According to SevenNet-0 (machine-learned potential), La2MnAuN [No. 123] has an E_form of -0.71 eV/atom.

According to HSE06, v(Zr)^0 (site 2 of 2) in Zr2TiSiO8 [No. 35] (48-site supercell) (remark: doubtful: two programs disagree under PBEsol) has a total spin magnetic moment of the cell of 2 μB.

According to r2SCAN, a (100)-oriented In4GaNAs4 surface [No. 82] (thickness t = 13.6 Å) has a surface energy of 0.96 J m-2.

According to PET-OMAD-S (machine-learned potential), TiAuZnAl [No. 10] has a bulk modulus B0 of 123 GPa.

At the MACE-MPA-0 (machine-learned potential) level, Ga(B) in a sheet of BSe (1 of 32 replaced) shows a substitution energy of 0.42 eV.

At the rVV10 level, v(Se)^0 (site 7 of 9) in ordered PtS0.2Se1.8 [No. 156] (45-site supercell) shows a N(E) within ~0.4 eV of EF of 0.309 states/eV per atom.

At the PBEsol level, the (10-10) surface of MgHfAs2 [R-3m] (6.6 Å film) shows a surface energy of 1.27 J m-2.

According to r2SCAN, v(As)^0 (site 3 of 5) in Ga5AlPAs5 [No. 8] (pure-element reservoirs, 36-atom supercell) has a defect formation energy of 3.89 eV.

According to PET-OMat-S (machine-learned potential), Li2BaSiSSe3 [Cm] has a mean atomic volume of 24.9 Å^3/atom.

At the HSE06 level, a (100)-oriented RbMgSb surface [No. 129] (thickness t = 12.1 Å) shows a calculated electronic band gap of 1.36 eV.

According to r2SCAN, Zr4Ag4Si5Ge3 [I-42m] has a N(E) within ~0.4 eV of EF of 0.376 states/eV per atom and a formation energy referenced to the P4/nmm phases of ZrAgGe2 and ZrAgSi2 of 11.01 meV per atom.

At the r2SCAN level, the (100) surface of La2Sc2BiSb [I4mm] (9.0 Å film) shows a N(E) within ~0.2 eV of EF of 1.365 states/eV per atom.

At the HSE12s level, a (100)-oriented Al2MoO6 surface [No. 136] (thickness t = 4.5 Å) shows an electron affinity (EA) of 5.49 eV.

At the rVV10 level, Ag2TcBr6 [No. 148] (remark: without LO-TO splitting) shows a highest optical phonon frequency at Γ of 210 cm^-1.

According to BEEF-vdW, a (100)-oriented Sr3Cu2Ga7 surface [No. 12] (thickness t = 4.6 Å) has a workfunction of 3.41 eV.

At the WC level, Ga(Zn) (4-fold site) in SrAu2Zn2 [No. 67] (1 of 12 replaced) (remark: doubtful: it includes the strain energy of another functional's geometry) shows a substitution energy of -0.37 eV.